formula  case  theory  result
transition state for the gas-phase protolysis reaction TaBr3Cl2 + HCl → TaBr2Cl3 + HBr  singlet-state reaction  ωB97X-D3(BJ)  Ta-Br distance (breaking bond) 2.73 Å; Ta-Br Mayer bond order (breaking bond) 0.58; H-Cl distance (breaking bond) 1.59 Å; H-Cl Mayer bond order (breaking bond) 0.41; Ta-Cl distance (forming bond) 2.54 Å; Ta-Cl Mayer bond order (forming bond) 0.64
the product complex of the gas-phase silylation TaBr5 + Si2Cl6 → Ta(SiCl3)Br4 + SiBrCl3  singlet  ωB97X-D3(BJ)  Ta-Br distance (bond that the reaction breaks) 4.32 Å; Ta-Br Mayer bond order (bond that the reaction breaks) 0.03; Si-Si distance (bond that the reaction breaks) 4.33 Å; Si-Si Mayer bond order (bond that the reaction breaks) 0.00; Ta-Si distance (bond that the reaction forms) 2.57 Å; Ta-Si Mayer bond order (bond that the reaction forms) 0.87